Relaxed structures from a DFT study of an adlayer of atomic O on Al-terminated D023-ZrAl3(110)

They can include metastable forms and reference structures, such as a clean host or a free molecule. Learned potentials proposed many of the starting structures, and made any amorphous part.

A slab (Al66OZr18), relaxed in rev-vdW-DF2 with the first 48 atoms held:
85
Lattice="12.1265 0 0 -0.2084 12.1247 0 0 0 25" pbc="T T F"
Al 6.063 0 6
Al 0.993 1.01 6
Al 8.05 2.021 6
Al 2.979 3.031 6
Al 10.036 4.042 6
Al 4.966 5.052 6
Al -0.104 6.062 6
Al 6.952 7.073 6
Al 1.882 8.083 6
Al 8.938 9.094 6
Al 3.869 10.104 6
Al 10.925 11.114 6
Al 3.529 0.505 7.417
Zr 10.662 1.439 7.417
Zr 5.437 2.602 7.417
Al 0.444 3.537 7.417
Al 7.502 4.546 7.417
Zr 2.508 5.481 7.417
Zr 9.41 6.644 7.417
Al 4.416 7.579 7.417
Al 11.474 8.588 7.417
Zr 6.481 9.523 7.417
Zr 1.256 10.685 7.417
Al 8.389 11.62 7.417
Al 6.063 0 8.834
Al 0.993 1.01 8.834
Al 8.05 2.021 8.834
Al 2.979 3.031 8.834
Al 10.036 4.042 8.834
Al 4.966 5.052 8.834
Al -0.104 6.062 8.834
Al 6.952 7.073 8.834
Al 1.882 8.083 8.834
Al 8.938 9.094 8.834
Al 3.869 10.104 8.834
Al 10.925 11.114 8.834
Zr 3.451 0.581 10.25
Al 10.584 1.516 10.25
Al 5.515 2.525 10.25
Zr 0.522 3.46 10.25
Zr 7.423 4.623 10.25
Al 2.43 5.558 10.25
Al 9.488 6.567 10.25
Zr 4.495 7.502 10.25
Zr 11.396 8.665 10.25
Al 6.403 9.599 10.25
Al 1.334 10.608 10.25
Zr 8.467 11.543 10.25
Al 6.069 0.008 11.589
Al 8.053 2.019 11.593
Al 10.037 4.043 11.587
Al -0.105 6.061 11.587
Al 1.884 8.08 11.593
Al 3.861 10.098 11.589
Al 1.011 1.024 11.718
Al 2.966 3.014 11.718
Al 4.98 5.068 11.721
Al 6.93 7.073 11.727
Al 8.938 9.115 11.727
Al 10.909 11.1 11.721
Zr 10.672 1.458 13.041
Zr 5.447 2.594 13.049
Zr 2.49 5.471 13.041
Zr 9.41 6.643 13.047
Zr 1.264 10.676 13.049
Zr 6.423 9.579 13.13
Al 3.446 0.586 13.359
Al 0.509 3.473 13.421
Al 7.429 4.626 13.403
Al 4.45 7.5 13.402
Al 11.393 8.659 13.402
Al 8.468 11.588 13.402
Al 8.105 2.065 14.245
Al 10.041 4.056 14.24
Al 12.008 6.057 14.24
Al 1.839 8.026 14.245
Al 6.146 0.14 14.29
Al 3.729 10.019 14.29
Al 4.965 5.058 14.538
Al 6.928 7.069 14.541
Al 8.942 9.118 14.541
Al 10.919 11.114 14.538
Al 1.01 1.023 14.555
Al 2.967 3.014 14.555
O 5.316 10.667 14.818

A slab (Al66OZr18), relaxed in rev-vdW-DF2 with the first 48 atoms held:
85
Lattice="12.1265 0 0 -0.2084 12.1247 0 0 0 25" pbc="T T F"
Al 6.063 0 6
Al 0.993 1.01 6
Al 8.05 2.021 6
Al 2.979 3.031 6
Al 10.036 4.042 6
Al 4.966 5.052 6
Al -0.104 6.062 6
Al 6.952 7.073 6
Al 1.882 8.083 6
Al 8.938 9.094 6
Al 3.869 10.104 6
Al 10.925 11.114 6
Al 3.529 0.505 7.417
Zr 10.662 1.439 7.417
Zr 5.437 2.602 7.417
Al 0.444 3.537 7.417
Al 7.502 4.546 7.417
Zr 2.508 5.481 7.417
Zr 9.41 6.644 7.417
Al 4.416 7.579 7.417
Al 11.474 8.588 7.417
Zr 6.481 9.523 7.417
Zr 1.256 10.685 7.417
Al 8.389 11.62 7.417
Al 6.063 0 8.834
Al 0.993 1.01 8.834
Al 8.05 2.021 8.834
Al 2.979 3.031 8.834
Al 10.036 4.042 8.834
Al 4.966 5.052 8.834
Al -0.104 6.062 8.834
Al 6.952 7.073 8.834
Al 1.882 8.083 8.834
Al 8.938 9.094 8.834
Al 3.869 10.104 8.834
Al 10.925 11.114 8.834
Zr 3.451 0.581 10.25
Al 10.584 1.516 10.25
Al 5.515 2.525 10.25
Zr 0.522 3.46 10.25
Zr 7.423 4.623 10.25
Al 2.43 5.558 10.25
Al 9.488 6.567 10.25
Zr 4.495 7.502 10.25
Zr 11.396 8.665 10.25
Al 6.403 9.599 10.25
Al 1.334 10.608 10.25
Zr 8.467 11.543 10.25
Al 8.049 2.021 11.586
Al 10.031 4.062 11.597
Al 12.001 6.066 11.597
Al 1.882 8.083 11.586
Al 3.889 10.101 11.596
Al 5.858 12.104 11.596
Al 1.004 1.021 11.713
Al 2.97 3.021 11.713
Al 4.977 5.063 11.735
Al 6.934 7.055 11.712
Al 8.956 9.112 11.713
Al 10.914 11.103 11.735
Zr 10.653 1.477 13.046
Zr 5.447 2.564 13.045
Zr 2.471 5.489 13.046
Zr 1.294 10.676 13.045
Zr 9.367 6.686 13.119
Zr 6.524 9.48 13.118
Al 7.449 4.546 13.333
Al 4.42 7.524 13.334
Al 11.473 8.641 13.334
Al 8.445 11.617 13.335
Al 3.482 0.55 13.411
Al 0.493 3.489 13.413
Al 8.05 2.019 14.264
Al 10.03 4.063 14.255
Al 12.001 6.068 14.255
Al 1.883 8.083 14.264
Al 3.891 10.097 14.254
Al 5.863 12.102 14.254
Al 1.018 1.033 14.532
Al 2.957 3.006 14.532
Al 6.738 6.852 14.542
Al 9.154 9.311 14.545
Al 4.888 4.971 14.564
Al 11.004 11.193 14.563
O 7.955 8.073 14.937

A slab (Al66OZr18), relaxed in rev-vdW-DF2 with the first 48 atoms held:
85
Lattice="12.1265 0 0 -0.2084 12.1247 0 0 0 25" pbc="T T F"
Al 6.063 0 6
Al 0.993 1.01 6
Al 8.05 2.021 6
Al 2.979 3.031 6
Al 10.036 4.042 6
Al 4.966 5.052 6
Al -0.104 6.062 6
Al 6.952 7.073 6
Al 1.882 8.083 6
Al 8.938 9.094 6
Al 3.869 10.104 6
Al 10.925 11.114 6
Al 3.529 0.505 7.417
Zr 10.662 1.439 7.417
Zr 5.437 2.602 7.417
Al 0.444 3.537 7.417
Al 7.502 4.546 7.417
Zr 2.508 5.481 7.417
Zr 9.41 6.644 7.417
Al 4.416 7.579 7.417
Al 11.474 8.588 7.417
Zr 6.481 9.523 7.417
Zr 1.256 10.685 7.417
Al 8.389 11.62 7.417
Al 6.063 0 8.834
Al 0.993 1.01 8.834
Al 8.05 2.021 8.834
Al 2.979 3.031 8.834
Al 10.036 4.042 8.834
Al 4.966 5.052 8.834
Al -0.104 6.062 8.834
Al 6.952 7.073 8.834
Al 1.882 8.083 8.834
Al 8.938 9.094 8.834
Al 3.869 10.104 8.834
Al 10.925 11.114 8.834
Zr 3.451 0.581 10.25
Al 10.584 1.516 10.25
Al 5.515 2.525 10.25
Zr 0.522 3.46 10.25
Zr 7.423 4.623 10.25
Al 2.43 5.558 10.25
Al 9.488 6.567 10.25
Zr 4.495 7.502 10.25
Zr 11.396 8.665 10.25
Al 6.403 9.599 10.25
Al 1.334 10.608 10.25
Zr 8.467 11.543 10.25
Al 8.052 2.018 11.588
Al 10.029 4.039 11.582
Al 12.011 6.053 11.576
Al 1.892 8.094 11.577
Al 3.87 10.112 11.582
Al 5.857 12.123 11.588
Al 1 1.026 11.72
Al 2.967 3.026 11.722
Al 4.971 5.065 11.722
Al 6.937 7.065 11.72
Al 8.963 9.097 11.737
Al 10.922 11.09 11.737
Zr 10.647 1.451 13.048
Zr 2.481 5.509 13.049
Zr 9.404 6.611 13.034
Zr 6.469 9.538 13.048
Zr 1.288 10.691 13.034
Zr 5.451 2.588 13.051
Al 8.384 11.626 13.271
Al 3.482 0.569 13.392
Al 0.509 3.483 13.422
Al 7.435 4.593 13.394
Al 4.472 7.515 13.422
Al 11.341 8.718 13.766
Al 10.036 4.041 14.229
Al 11.991 6.078 14.234
Al 1.866 8.114 14.235
Al 3.869 10.104 14.23
Al 6.036 0.001 14.258
Al 8.049 2.049 14.258
Al 1.06 1.041 14.546
Al 2.981 3.04 14.533
Al 4.957 5.05 14.533
Al 6.924 7.006 14.546
Al 8.748 9.042 14.577
Al 10.975 11.305 14.577
O 10.327 9.715 15.138

A slab (Al66O6Zr18), relaxed in rev-vdW-DF2 with the first 48 atoms held:
90
Lattice="12.1265 0 0 -0.2084 12.1247 0 0 0 25" pbc="T T F"
Al 6.063 0 6
Al 0.993 1.01 6
Al 8.05 2.021 6
Al 2.979 3.031 6
Al 10.036 4.042 6
Al 4.966 5.052 6
Al -0.104 6.062 6
Al 6.952 7.073 6
Al 1.882 8.083 6
Al 8.938 9.094 6
Al 3.869 10.104 6
Al 10.925 11.114 6
Al 3.529 0.505 7.417
Zr 10.662 1.439 7.417
Zr 5.437 2.602 7.417
Al 0.444 3.537 7.417
Al 7.502 4.546 7.417
Zr 2.508 5.481 7.417
Zr 9.41 6.644 7.417
Al 4.416 7.579 7.417
Al 11.474 8.588 7.417
Zr 6.481 9.523 7.417
Zr 1.256 10.685 7.417
Al 8.389 11.62 7.417
Al 6.063 0 8.834
Al 0.993 1.01 8.834
Al 8.05 2.021 8.834
Al 2.979 3.031 8.834
Al 10.036 4.042 8.834
Al 4.966 5.052 8.834
Al -0.104 6.062 8.834
Al 6.952 7.073 8.834
Al 1.882 8.083 8.834
Al 8.938 9.094 8.834
Al 3.869 10.104 8.834
Al 10.925 11.114 8.834
Zr 3.451 0.581 10.25
Al 10.584 1.516 10.25
Al 5.515 2.525 10.25
Zr 0.522 3.46 10.25
Zr 7.423 4.623 10.25
Al 2.43 5.558 10.25
Al 9.488 6.567 10.25
Zr 4.495 7.502 10.25
Zr 11.396 8.665 10.25
Al 6.403 9.599 10.25
Al 1.334 10.608 10.25
Zr 8.467 11.543 10.25
Al 6.063 0.001 11.634
Al 8.051 2.021 11.634
Al 10.036 4.043 11.634
Al -0.103 6.062 11.633
Al 1.881 8.084 11.634
Al 3.869 10.104 11.634
Al 1.012 1.029 11.721
Al 2.962 3.013 11.721
Al 4.985 5.071 11.72
Al 6.935 7.055 11.72
Al 8.958 9.113 11.72
Al 10.908 11.097 11.721
Zr 10.655 1.45 13.103
Zr 5.447 2.595 13.102
Zr 2.501 5.491 13.102
Zr 9.42 6.637 13.103
Zr 6.474 9.533 13.102
Zr 1.267 10.678 13.103
Al 3.477 0.559 13.287
Al 0.499 3.486 13.287
Al 7.451 4.6 13.287
Al 4.472 7.527 13.288
Al 11.423 8.642 13.287
Al 8.446 11.569 13.287
Al 6.064 0.001 14.332
Al 8.053 2.021 14.333
Al 10.036 4.043 14.333
Al -0.102 6.061 14.332
Al 1.884 8.085 14.333
Al 3.871 10.102 14.333
Al 1.038 1.056 14.536
Al 2.939 2.99 14.535
Al 5.011 5.096 14.535
Al 6.911 7.031 14.534
Al 8.983 9.139 14.535
Al 10.884 11.072 14.535
O 6.507 1.554 15.021
O 9.596 2.49 15.023
O 10.479 5.596 15.02
O 1.442 6.532 15.021
O 2.325 9.637 15.022
O 5.415 10.573 15.021

A slab (Al66O6Zr18), relaxed in rev-vdW-DF2 with the first 48 atoms held:
90
Lattice="12.1265 0 0 -0.2084 12.1247 0 0 0 25" pbc="T T F"
Al 6.063 0 6
Al 0.993 1.01 6
Al 8.05 2.021 6
Al 2.979 3.031 6
Al 10.036 4.042 6
Al 4.966 5.052 6
Al -0.104 6.062 6
Al 6.952 7.073 6
Al 1.882 8.083 6
Al 8.938 9.094 6
Al 3.869 10.104 6
Al 10.925 11.114 6
Al 3.529 0.505 7.417
Zr 10.662 1.439 7.417
Zr 5.437 2.602 7.417
Al 0.444 3.537 7.417
Al 7.502 4.546 7.417
Zr 2.508 5.481 7.417
Zr 9.41 6.644 7.417
Al 4.416 7.579 7.417
Al 11.474 8.588 7.417
Zr 6.481 9.523 7.417
Zr 1.256 10.685 7.417
Al 8.389 11.62 7.417
Al 6.063 0 8.834
Al 0.993 1.01 8.834
Al 8.05 2.021 8.834
Al 2.979 3.031 8.834
Al 10.036 4.042 8.834
Al 4.966 5.052 8.834
Al -0.104 6.062 8.834
Al 6.952 7.073 8.834
Al 1.882 8.083 8.834
Al 8.938 9.094 8.834
Al 3.869 10.104 8.834
Al 10.925 11.114 8.834
Zr 3.451 0.581 10.25
Al 10.584 1.516 10.25
Al 5.515 2.525 10.25
Zr 0.522 3.46 10.25
Zr 7.423 4.623 10.25
Al 2.43 5.558 10.25
Al 9.488 6.567 10.25
Zr 4.495 7.502 10.25
Zr 11.396 8.665 10.25
Al 6.403 9.599 10.25
Al 1.334 10.608 10.25
Zr 8.467 11.543 10.25
Al 6.04 0.028 11.602
Al 8.015 2.038 11.596
Al 10.033 4.042 11.596
Al -0.078 6.066 11.637
Al 1.884 8.067 11.644
Al 3.858 10.099 11.599
Al 2.945 3.01 11.734
Al 4.983 5.085 11.713
Al 6.951 7.058 11.739
Al 8.964 9.09 11.718
Al 1.018 1.016 11.821
Al 10.938 11.092 11.76
Zr 10.59 1.461 13.013
Zr 6.487 9.574 13.035
Zr 5.393 2.673 13.095
Zr 9.458 6.574 13.116
Al 3.578 0.517 13.177
Al 0.426 3.508 13.156
Zr 2.544 5.463 13.157
Al 4.508 7.58 13.234
Al 7.466 4.593 13.307
Al 11.444 8.58 13.253
Zr 1.283 10.659 13.267
Al 8.405 11.593 13.321
Al 6.102 0.077 14.287
Al 7.982 2.022 14.264
Al 9.956 3.858 14.332
Al -0.077 6.023 14.336
Al 1.915 8.037 14.33
Al 4.057 10.216 14.324
Al 8.978 9.111 14.526
Al 2.793 2.824 14.601
Al 5.177 5.305 14.56
Al 7.035 7.163 14.569
Al 10.778 11.077 14.575
Al 0.548 1.071 14.925
O 3.989 4.064 14.937
O 10.494 5.448 14.928
O 2.523 9.567 14.933
O 1.479 6.479 15.042
O 0.344 11.41 15.128
O 1.817 1.946 15.706

A slab (Al66O6Zr18), relaxed in rev-vdW-DF2 with the first 48 atoms held:
90
Lattice="12.1265 0 0 -0.2084 12.1247 0 0 0 25" pbc="T T F"
Al 6.063 0 6
Al 0.993 1.01 6
Al 8.05 2.021 6
Al 2.979 3.031 6
Al 10.036 4.042 6
Al 4.966 5.052 6
Al -0.104 6.062 6
Al 6.952 7.073 6
Al 1.882 8.083 6
Al 8.938 9.094 6
Al 3.869 10.104 6
Al 10.925 11.114 6
Al 3.529 0.505 7.417
Zr 10.662 1.439 7.417
Zr 5.437 2.602 7.417
Al 0.444 3.537 7.417
Al 7.502 4.546 7.417
Zr 2.508 5.481 7.417
Zr 9.41 6.644 7.417
Al 4.416 7.579 7.417
Al 11.474 8.588 7.417
Zr 6.481 9.523 7.417
Zr 1.256 10.685 7.417
Al 8.389 11.62 7.417
Al 6.063 0 8.834
Al 0.993 1.01 8.834
Al 8.05 2.021 8.834
Al 2.979 3.031 8.834
Al 10.036 4.042 8.834
Al 4.966 5.052 8.834
Al -0.104 6.062 8.834
Al 6.952 7.073 8.834
Al 1.882 8.083 8.834
Al 8.938 9.094 8.834
Al 3.869 10.104 8.834
Al 10.925 11.114 8.834
Zr 3.451 0.581 10.25
Al 10.584 1.516 10.25
Al 5.515 2.525 10.25
Zr 0.522 3.46 10.25
Zr 7.423 4.623 10.25
Al 2.43 5.558 10.25
Al 9.488 6.567 10.25
Zr 4.495 7.502 10.25
Zr 11.396 8.665 10.25
Al 6.403 9.599 10.25
Al 1.334 10.608 10.25
Zr 8.467 11.543 10.25
Al 6.059 0.026 11.631
Al 8.028 2.033 11.642
Al 10.032 4.042 11.636
Al -0.081 6.048 11.634
Al 1.884 8.059 11.606
Al 3.87 10.106 11.598
Al 1 1.031 11.734
Al 2.95 3.008 11.717
Al 4.991 5.077 11.724
Al 6.944 7.064 11.748
Al 8.95 9.109 11.723
Al 10.904 11.103 11.712
Zr 1.252 10.653 13.034
Zr 10.616 1.452 13.099
Zr 9.469 6.638 13.102
Zr 6.445 9.584 13.101
Al 3.43 0.528 13.247
Zr 5.379 2.64 13.164
Al 0.449 3.494 13.233
Al 7.494 4.606 13.234
Zr 2.548 5.45 13.159
Al 4.495 7.558 13.287
Al 11.417 8.663 13.33
Al 8.414 11.585 13.311
Al 6.015 0.03 14.314
Al 8.014 2.014 14.341
Al -0.063 6.107 14.321
Al 1.963 8.154 14.289
Al 3.748 10.043 14.297
Al 10.043 4.043 14.355
Al 8.967 9.142 14.536
Al 10.881 11.084 14.534
Al 0.92 0.927 14.571
Al 2.738 2.816 14.58
Al 5.203 5.263 14.574
Al 7.026 7.153 14.562
O 3.974 4.037 14.922
O 5.309 10.588 14.94
O 6.437 1.595 15.02
O 9.54 2.515 15.045
O 10.551 5.574 15.036
O 1.529 6.551 14.951

A slab (Al66O6Zr18), relaxed in rev-vdW-DF2 with the first 48 atoms held:
90
Lattice="12.1265 0 0 -0.2084 12.1247 0 0 0 25" pbc="T T F"
Al 6.063 0 6
Al 0.993 1.01 6
Al 8.05 2.021 6
Al 2.979 3.031 6
Al 10.036 4.042 6
Al 4.966 5.052 6
Al -0.104 6.062 6
Al 6.952 7.073 6
Al 1.882 8.083 6
Al 8.938 9.094 6
Al 3.869 10.104 6
Al 10.925 11.114 6
Al 3.529 0.505 7.417
Zr 10.662 1.439 7.417
Zr 5.437 2.602 7.417
Al 0.444 3.537 7.417
Al 7.502 4.546 7.417
Zr 2.508 5.481 7.417
Zr 9.41 6.644 7.417
Al 4.416 7.579 7.417
Al 11.474 8.588 7.417
Zr 6.481 9.523 7.417
Zr 1.256 10.685 7.417
Al 8.389 11.62 7.417
Al 6.063 0 8.834
Al 0.993 1.01 8.834
Al 8.05 2.021 8.834
Al 2.979 3.031 8.834
Al 10.036 4.042 8.834
Al 4.966 5.052 8.834
Al -0.104 6.062 8.834
Al 6.952 7.073 8.834
Al 1.882 8.083 8.834
Al 8.938 9.094 8.834
Al 3.869 10.104 8.834
Al 10.925 11.114 8.834
Zr 3.451 0.581 10.25
Al 10.584 1.516 10.25
Al 5.515 2.525 10.25
Zr 0.522 3.46 10.25
Zr 7.423 4.623 10.25
Al 2.43 5.558 10.25
Al 9.488 6.567 10.25
Zr 4.495 7.502 10.25
Zr 11.396 8.665 10.25
Al 6.403 9.599 10.25
Al 1.334 10.608 10.25
Zr 8.467 11.543 10.25
Al 6.047 0.033 11.635
Al 8.019 2.026 11.606
Al 10.03 4.041 11.597
Al -0.083 6.058 11.598
Al 1.885 8.069 11.608
Al 3.865 10.1 11.607
Al 4.973 5.067 11.727
Al 6.933 7.07 11.742
Al 8.944 9.111 11.723
Al 1.015 1.028 11.807
Al 2.962 3.013 11.753
Al 10.909 11.103 11.759
Zr 10.598 1.471 13.022
Zr 9.456 6.633 13.034
Zr 2.485 5.493 13.124
Zr 6.447 9.592 13.117
Al 3.535 0.501 13.151
Zr 5.444 2.648 13.175
Al 0.42 3.517 13.195
Zr 1.222 10.653 13.171
Al 7.505 4.649 13.305
Al 4.468 7.574 13.288
Al 11.376 8.633 13.295
Al 8.395 11.624 13.255
Al 6.076 0.04 14.335
Al 8.155 2.151 14.309
Al 10.049 4.046 14.285
Al 11.922 5.997 14.304
Al 1.924 8.124 14.301
Al 3.773 10.037 14.334
Al 5.178 5.276 14.545
Al 7.045 7.153 14.548
Al 2.839 2.829 14.623
Al 8.975 9.128 14.552
Al 10.776 11.1 14.606
Al 0.61 1.034 14.887
O 1.424 6.498 14.875
O 6.57 1.621 14.954
O 4.134 3.943 15.015
O 5.333 10.61 14.966
O 0.384 11.373 15.101
O 1.844 1.933 15.696

A slab (Al66O9Zr18), relaxed in rev-vdW-DF2 with the first 48 atoms held:
93
Lattice="12.1265 0 0 -0.2084 12.1247 0 0 0 25" pbc="T T F"
Al 6.063 0 6
Al 0.993 1.01 6
Al 8.05 2.021 6
Al 2.979 3.031 6
Al 10.036 4.042 6
Al 4.966 5.052 6
Al -0.104 6.062 6
Al 6.952 7.073 6
Al 1.882 8.083 6
Al 8.938 9.094 6
Al 3.869 10.104 6
Al 10.925 11.114 6
Al 3.529 0.505 7.417
Zr 10.662 1.439 7.417
Zr 5.437 2.602 7.417
Al 0.444 3.537 7.417
Al 7.502 4.546 7.417
Zr 2.508 5.481 7.417
Zr 9.41 6.644 7.417
Al 4.416 7.579 7.417
Al 11.474 8.588 7.417
Zr 6.481 9.523 7.417
Zr 1.256 10.685 7.417
Al 8.389 11.62 7.417
Al 6.063 0 8.834
Al 0.993 1.01 8.834
Al 8.05 2.021 8.834
Al 2.979 3.031 8.834
Al 10.036 4.042 8.834
Al 4.966 5.052 8.834
Al -0.104 6.062 8.834
Al 6.952 7.073 8.834
Al 1.882 8.083 8.834
Al 8.938 9.094 8.834
Al 3.869 10.104 8.834
Al 10.925 11.114 8.834
Zr 3.451 0.581 10.25
Al 10.584 1.516 10.25
Al 5.515 2.525 10.25
Zr 0.522 3.46 10.25
Zr 7.423 4.623 10.25
Al 2.43 5.558 10.25
Al 9.488 6.567 10.25
Zr 4.495 7.502 10.25
Zr 11.396 8.665 10.25
Al 6.403 9.599 10.25
Al 1.334 10.608 10.25
Zr 8.467 11.543 10.25
Al 6.044 0.031 11.639
Al 8.012 2.037 11.636
Al 10.027 4.048 11.629
Al -0.081 6.067 11.636
Al 1.89 8.068 11.643
Al 3.865 10.099 11.633
Al 2.947 2.995 11.737
Al 4.993 5.08 11.708
Al 6.945 7.064 11.731
Al 8.954 9.101 11.712
Al 1.012 1.019 11.818
Al 10.918 11.097 11.769
Al 3.552 0.487 13.127
Zr 10.582 1.49 13.063
Zr 9.451 6.621 13.083
Zr 6.475 9.566 13.086
Zr 5.398 2.664 13.153
Al 0.426 3.525 13.164
Al 7.486 4.62 13.22
Zr 2.565 5.44 13.152
Al 4.494 7.567 13.214
Al 11.431 8.597 13.234
Al 8.371 11.633 13.241
Zr 1.243 10.657 13.259
Al 7.998 2.057 14.339
Al -0.061 6.065 14.338
Al 1.893 8.015 14.326
Al 6.08 0.035 14.357
Al 10.043 4.053 14.356
Al 3.914 10.109 14.352
Al 8.991 9.136 14.522
Al 2.804 2.813 14.604
Al 5.202 5.305 14.576
Al 7.046 7.157 14.564
Al 10.741 11.119 14.598
Al 0.594 1.061 14.902
O 4.006 4.059 14.91
O 6.419 1.637 15.012
O 10.524 5.599 15.022
O 1.518 6.441 15.027
O 2.419 9.521 15.027
O 9.504 2.554 15.064
O 5.429 10.62 15.057
O 0.338 11.402 15.103
O 1.842 1.932 15.716

A slab (Al66O9Zr18), relaxed in rev-vdW-DF2 with the first 48 atoms held:
93
Lattice="12.1265 0 0 -0.2084 12.1247 0 0 0 25" pbc="T T F"
Al 6.063 0 6
Al 0.993 1.01 6
Al 8.05 2.021 6
Al 2.979 3.031 6
Al 10.036 4.042 6
Al 4.966 5.052 6
Al -0.104 6.062 6
Al 6.952 7.073 6
Al 1.882 8.083 6
Al 8.938 9.094 6
Al 3.869 10.104 6
Al 10.925 11.114 6
Al 3.529 0.505 7.417
Zr 10.662 1.439 7.417
Zr 5.437 2.602 7.417
Al 0.444 3.537 7.417
Al 7.502 4.546 7.417
Zr 2.508 5.481 7.417
Zr 9.41 6.644 7.417
Al 4.416 7.579 7.417
Al 11.474 8.588 7.417
Zr 6.481 9.523 7.417
Zr 1.256 10.685 7.417
Al 8.389 11.62 7.417
Al 6.063 0 8.834
Al 0.993 1.01 8.834
Al 8.05 2.021 8.834
Al 2.979 3.031 8.834
Al 10.036 4.042 8.834
Al 4.966 5.052 8.834
Al -0.104 6.062 8.834
Al 6.952 7.073 8.834
Al 1.882 8.083 8.834
Al 8.938 9.094 8.834
Al 3.869 10.104 8.834
Al 10.925 11.114 8.834
Zr 3.451 0.581 10.25
Al 10.584 1.516 10.25
Al 5.515 2.525 10.25
Zr 0.522 3.46 10.25
Zr 7.423 4.623 10.25
Al 2.43 5.558 10.25
Al 9.488 6.567 10.25
Zr 4.495 7.502 10.25
Zr 11.396 8.665 10.25
Al 6.403 9.599 10.25
Al 1.334 10.608 10.25
Zr 8.467 11.543 10.25
Al 6.05 0.022 11.634
Al 8.02 2.031 11.605
Al 10.03 4.051 11.601
Al -0.077 6.062 11.631
Al 1.9 8.074 11.642
Al 3.861 10.097 11.641
Al 2.959 2.993 11.742
Al 4.987 5.064 11.716
Al 6.96 7.067 11.741
Al 8.961 9.101 11.732
Al 1.01 1.011 11.801
Al 10.912 11.084 11.793
Zr 10.606 1.454 13.043
Al 3.595 0.463 13.103
Al 0.45 3.498 13.143
Zr 2.545 5.443 13.131
Zr 9.474 6.597 13.108
Al 11.522 8.495 13.135
Zr 6.477 9.563 13.085
Zr 5.431 2.639 13.163
Al 4.487 7.56 13.218
Al 8.385 11.613 13.16
Al 7.495 4.61 13.26
Zr 1.22 10.692 13.348
Al 8.125 2.119 14.297
Al 9.996 3.916 14.313
Al -0.054 5.971 14.345
Al 1.928 8.005 14.347
Al 6.14 0.017 14.354
Al 3.925 10.072 14.364
Al 5.189 5.28 14.536
Al 2.837 2.796 14.613
Al 7.023 7.122 14.562
Al 8.932 9.05 14.603
Al 10.69 11.36 14.865
Al 0.562 1.159 14.953
O 6.541 1.626 14.957
O 4.109 3.957 14.953
O 10.493 5.498 14.952
O 1.493 6.446 15.041
O 2.399 9.542 15.043
O 5.42 10.633 15.074
O 0.359 11.475 15.125
O 9.862 10.074 15.643
O 1.834 1.996 15.749

A slab (Al66O9Zr18), relaxed in rev-vdW-DF2 with the first 48 atoms held:
93
Lattice="12.1265 0 0 -0.2084 12.1247 0 0 0 25" pbc="T T F"
Al 6.063 0 6
Al 0.993 1.01 6
Al 8.05 2.021 6
Al 2.979 3.031 6
Al 10.036 4.042 6
Al 4.966 5.052 6
Al -0.104 6.062 6
Al 6.952 7.073 6
Al 1.882 8.083 6
Al 8.938 9.094 6
Al 3.869 10.104 6
Al 10.925 11.114 6
Al 3.529 0.505 7.417
Zr 10.662 1.439 7.417
Zr 5.437 2.602 7.417
Al 0.444 3.537 7.417
Al 7.502 4.546 7.417
Zr 2.508 5.481 7.417
Zr 9.41 6.644 7.417
Al 4.416 7.579 7.417
Al 11.474 8.588 7.417
Zr 6.481 9.523 7.417
Zr 1.256 10.685 7.417
Al 8.389 11.62 7.417
Al 6.063 0 8.834
Al 0.993 1.01 8.834
Al 8.05 2.021 8.834
Al 2.979 3.031 8.834
Al 10.036 4.042 8.834
Al 4.966 5.052 8.834
Al -0.104 6.062 8.834
Al 6.952 7.073 8.834
Al 1.882 8.083 8.834
Al 8.938 9.094 8.834
Al 3.869 10.104 8.834
Al 10.925 11.114 8.834
Zr 3.451 0.581 10.25
Al 10.584 1.516 10.25
Al 5.515 2.525 10.25
Zr 0.522 3.46 10.25
Zr 7.423 4.623 10.25
Al 2.43 5.558 10.25
Al 9.488 6.567 10.25
Zr 4.495 7.502 10.25
Zr 11.396 8.665 10.25
Al 6.403 9.599 10.25
Al 1.334 10.608 10.25
Zr 8.467 11.543 10.25
Al 6.05 0.026 11.611
Al 8.019 2.039 11.638
Al 10.028 4.049 11.639
Al -0.082 6.055 11.64
Al 1.897 8.064 11.634
Al 3.86 10.102 11.608
Al 2.951 2.996 11.747
Al 4.994 5.069 11.711
Al 6.959 7.062 11.728
Al 8.969 9.108 11.724
Al 1.003 1.01 11.825
Al 10.921 11.091 11.799
Zr 6.483 9.551 13.027
Al 3.57 0.481 13.121
Zr 10.579 1.458 13.094
Zr 5.418 2.633 13.148
Zr 9.452 6.627 13.098
Al 11.529 8.508 13.135
Al 0.424 3.522 13.162
Al 7.503 4.587 13.202
Zr 2.576 5.446 13.153
Al 4.527 7.539 13.22
Al 8.37 11.613 13.193
Zr 1.266 10.657 13.316
Al 7.994 2.003 14.342
Al 1.978 8.006 14.325
Al 4.037 10.131 14.314
Al 5.809 12.024 14.33
Al 10.031 4.05 14.37
Al -0.046 6.042 14.364
Al 2.832 2.814 14.601
Al 5.229 5.269 14.557
Al 7.013 7.141 14.577
Al 8.902 9.064 14.603
Al 10.736 11.321 14.848
Al 0.627 1.103 14.909
O 4.03 4.048 14.939
O 6.402 1.526 14.951
O 10.525 5.597 15.033
O 1.525 6.46 15.043
O 2.493 9.557 14.96
O 9.461 2.571 15.092
O 0.403 11.424 15.102
O 9.887 10.048 15.628
O 1.873 1.957 15.733
